DFT results

When phosphorus substituting for arsenic in Sr2As (No. 139) (1/10 substitution) is calculated with HSE06, the computed gap between filled and empty levels is 0.134 eV.